bare Ag(111) substrate, ordered monolayer of the alcohol C10H5F17O (R-OH → RO* + ½ H2, R = 1H,1H,2H,2H-perfluorodecyl), surface density 3.47 molecules per nm², 1 in each cell by rev-vdW-DF2 => gauche defect count of the molecular tails 0 per cell, mean number of adsorbate–substrate bonds 3 per molecule, mean d(O_mol–Ag_surf) 2.29 Å
bare (110)-oriented RuO2 surface, ordered monolayer of the amine C12H27N (R-NH2 → RNH2*, R = dodecyl), surface density 5.1 molecules per nm², 2 in each cell by rev-vdW-DF2 (remark: r2SCAN+rVV10's magnetism here may be an artefact; not every molecule is bonded to the surface; without spin, though the layer may be magnetic) => gauche defect count of the molecular tails 0 per cell, mean number of adsorbate–substrate bonds 0.5 per molecule, distance from the adsorbed molecule's N to the surface Ru it is bonded to 2.15 Å